Calculated properties

orthorhombic Sn₂O₃ in Iba2 by r2SCAN+rVV10 -> crystal density 6.27 g/cc, decomposition energy (negative if stable) 45 meV/atom, atomisation energy per atom 4.81 eV atom⁻¹
Na2Pt2CuAg in C2/m by DFT-r2SCAN -> net spin moment 0.00 μB/atom
orthorhombic AgCaAsO₄ in Cmcm by DFT-r2SCAN -> B0 96 GPa
Li4CaW3O12 in P2/c by DFT-r2SCAN -> crystal density 6.10 g/cc, decomposition energy (negative if stable) 27 meV/atom, atomisation energy per atom 5.85 eV atom⁻¹
triclinic TiWSiO₁₂P₂ in P1̄ by r2SCAN+U+rVV10 -> B0 56 GPa
trigonal Ga₂AsTe in P3̄m1 by r2SCAN+rVV10 -> formation energy from the elements -0.39 eV atom⁻¹
hexagonal Al₃Li in P6₃/mmc by DFT-PBEsol -> B0 64 GPa
hexagonal Pb₂Zr(202̄1) slab in P6₂22 by DFT-r2SCAN -> E_vac − EF 3.90 eV